With WC, we obtain for HfO$_2$ (hafnium oxide) (space group Pca2$_1$) (remark: doubtful: it includes the strain energy of another functional's geometry) a ΔE relative to P21/c of 19.01 meV/atom.